Computed values

r2SCAN meta-GGA gives Pb2ScOsO6 (C2/m) an atomic volume of 13 A^3/atom.
r2SCAN+rVV10 gives Li2CaGeO4 (lithium calcium germanate) (I-42m) a density ρ of 3.71 g/cm3, a decomposition energy (negative if stable) of -23 meV per atom and an atomization energy per atom of 5.11 eV per atom.